Simulation summary

HfTaNbTe6 (Cm)
functional: r²SCAN+D3(BJ)
average distance from Ta to its 6 nearest neighbors: 2.809 angstrom
average distance from Nb to its 6 nearest neighbors: 2.825 angstrom

RbCuMnTe2 (Imm2), neutral Mn vacancy defect (VMn), 30-atom cell
functional: DFT (r2SCAN)
mean outward relaxation of the nearest neighbours around the defect: -0.086 angstrom
maximum host-atom displacement: 0.117 angstrom

La2Cu3ZnAl4 (P-4m2), neutral Al vacancy defect (VAl) (site 3 of 3), 30-atom cell
functional: DFT (r2SCAN)
mean outward relaxation of the nearest neighbours around the defect: -0.141 angstrom
maximum host-atom displacement: 0.385 angstrom

K2GeF6 (110) surface (Fm-3m), 11.6 Å film
functional: DFT (LDA)
ionization energy: 8.8 eV

Hf3Ti2C2N3 (010) surface (Imm2), 4.5 Å film
functional: DFT (r2SCAN)
surface energy σ: 1.8 J/m²

LuVO4, slab model of the (001) surface, about 8 Å thick (on the ordered crystal's own axes), with Se for the outermost O
functional: HSE12s
computed E_g: 0.0 eV

CsCdZn3As3 (Pmm2), neutral As vacancy (next to 2 Cd and 2 Zn), 32-atom cell
functional: hybrid DFT (HSE06)
computed maximum gap around the Fermi energy: 0.571 eV
computed ε(lowest unoccupied) − ε(highest occupied): 0.000 eV

Ca3La3Pd4 (C2), Li substitutional on Pd (LiPd) (site 1 of 3), 1 in 12
functional: AM05
remark: doubtful: it includes the strain energy of another functional's geometry
energy of substitution: 1.8 eV

Ga2AlBAs4 (Cm), neutral Al-on-B antisite, 48-atom cell, from the pure elements
functional: DFT (PBEsol)
formation energy E_f: -1.6 eV

Hf3PtS4Te4 (P2/m), 2D sheet, 2 layers
functional: rev-vdW-DF2
D(E) averaged from about 0.2 eV below to about 0.2 eV above E_F: 0.288 states/eV per atom

Ti4NO (I41md), (100) surface, 10.4 Å film
functional: hybrid DFT (HSE06)
remark: doubtful: it includes the strain energy of another functional's geometry
surface energy σ: 2.4 J/m²

delafossite ScAgO2 (R-3m), (11-20) surface, 8.0 Å film
functional: DFT (LDA)
conduction band minimum below the vacuum level: 3.0 eV

Rb2PdSSe (Imm2), neutral Pd vacancy, 35-atom cell, from the pure elements
functional: hybrid DFT (HSE06)
remark: doubtful: it includes the strain energy of another functional's geometry
formation energy E_f: 3.0 eV

RbKCdSn (Amm2)
functional: PBEsol+D3
mean atomic volume: 37 Å^3/atom

La2Ni4AlP3 (P-4m2)
functional: hybrid DFT (HSE06)
D(E) averaged from about 0.4 eV below to about 0.4 eV above E_F: 0.371 states/eV per atom

IrWO5 (Pm), N substitutional on O (NO) (next to 1 Ir and 1 W), 1 in 20
functional: optB88-vdW
D(E) averaged from about 0.4 eV below to about 0.4 eV above E_F: 0.255 states/eV per atom